First-principles data

Within r²SCAN, monoclinic Sr₃Zn₃Ga [C2/m, no. 12] is found to have a V/N of 28 Å³/atom.
Within r²SCAN, trigonal Sc₆Ni₂Pd [P-3m1, no. 164] is found to have a net magnetization of 0.0 μB per atom.
Within HSE06, rhombohedral CaAl₂Sb₂O₇ [R-3c, no. 167] is found to have an E_f of -2.4 eV per atom.
Experimentally, Fe3Al (DO3, Fm-3m) has an ordered moment of 2.16 μB (for Fe, 298 K, Fe_II site (8 Fe neighbours), spin moment, neutron diffraction). Experimentally, Fe3Al (Fm-3m) has a saturation magnetisation of 1.4 T. Within r²SCAN, hexagonal Fe₃Al [P6₃/mmc, no. 194] is found to have a maximum atomic magnetic moment μ_max of 2.60 μ_B, a saturation magnetisation μ_0M_s of 1.74 T, a Fermi-level spin polarization magnitude of 23 % and an energy of the lowest non-ferromagnetic order relative to the ferromagnetic state of 55 meV per magnetic atom.